| compound | space group | system | functional | remark | result | measured |
|---|---|---|---|---|---|---|
| WMo7N8 | P2/m | +2% uniaxial strain along [100] | MACE-MPA-0 (machine-learned potential) | - | E(ε) − E(0) 6.310 meV per atom; uniaxial stress (+ tensile, − compressive) 10.03 GPa | - |
| LaAlO3 | Imma, orthorhombic | +1% uniaxial strain along [001] | PBEsol | - | average electron effective mass 0.65 m₀ | - |
| rutile-type VF2 | - | +1% biaxial strain in the (001) plane, other dimensions held | PBE | - | magnetic moment per atom 1.00 Bohr magnetons per atom | - |
| Sc2Se2Te | - | 2D sheet, +3.6% biaxial strain in its plane | PBE+SOC | - | directional harmonic mean hole mass ⟨1/mh*⟩⁻¹ 0.180 m₀; E(ε) − E(0) 20.35 meV per atom; mean in-plane stress (σxx + σyy)/2 (negative in compression) 3.068 N/m | - |
| HgZn2SeTe2 | I-4m2 | - | PBEsol+D3(BJ) | - | calculated Eg 0.38 eV | - |
| ilmenite-type MnNiO3 | - | - | r2SCAN | - | largest local magnetic moment (spin contribution) 2.700 μ_B | ordered moment 2.2 μB (for Mn, neutron diffraction) |
| InGaSSe | - | sheet, +1% biaxial strain in its plane | r2SCAN | doubtful | VBM depth below vacuum 6.27 eV | - |
| CrFeRh2 | I4/mmm | - | PBEsol | doubtful | calculated Eg 0.00 eV | - |